Computed values

## GaPd₂MgSr [I4̄m2, No. 119], (100) surface, 8.4 Å thin film
LDA results
remark: doubtful
density of states within about 0.2 eV of the Fermi level: 0.518 states/eV per atom

## PdNa₂Se₂ [Cmc2₁, No. 36], (100) surface, 3.7 Å thin film
SCAN+rVV10 results
ionization energy: 4.23 eV